Computed values

## reaction Rh(acac)(cod)* → Rh(acac)* + cod* on Rh(111) precovered with 7.6 O per nm², 1.57 nm² cell, acac: acetylacetonate, cod: 1,5-cyclooctadiene
harmonic transition-state theory on RPBE//rev-vdW-DF2 results
remark: the layer rearranges into a higher form than its reference, and a lower one may exist; the layer has a lower arrangement that the search missed; the search may have missed a lower arrangement of the layer; only an estimate, as no saddle converged; may be too fast, as any rise to the separated fragments isn't counted; the reactant is unbound in this method, so this means little
lg(k_fwd/s⁻¹) at 200 °C: 2.5
lg(k_fwd/s⁻¹) at 300 °C: 4.5
lg(k_fwd/s⁻¹) at 400 °C: 5.9

## the reaction Ru(EtCp)(dmpd)* → Ru(dmpd)* + (EtCp)* on Ru(10-11), dmpd: 2,4-dimethylpentadienyl
harmonic transition-state theory on RPBE//rev-vdW-DF2 results
remark: a lower path, on which other bonds change too, may exist; DFT didn't follow the whole path; the reactant is unbound in this method, so this means little
lg(k_fwd/s⁻¹) at 200 °C: 3.8
lg(k_fwd/s⁻¹) at 300 °C: 5.5
lg(k_fwd/s⁻¹) at 400 °C: 6.7

## Ir(CH2CHCH2)* → Ir(CH2CCH2)* + H* on Ir(111) already carrying 5.8 × 10¹⁴ N adatoms/cm², A = 1.03 nm²
harmonic transition-state theory on rev-vdW-DF2 results
remark: this method missed its lab check on clean surfaces' barriers; the barrier may be too low, as DFT didn't follow the whole path; DFT didn't follow the whole path
lg(k_fwd/s⁻¹) at 200 °C: -1.8
lg(k_fwd/s⁻¹) at 300 °C: 1.0
lg(k_fwd/s⁻¹) at 400 °C: 2.9
log10 of the reverse reaction rate per site in s⁻¹ at unit coverages and 300 °C: 8.6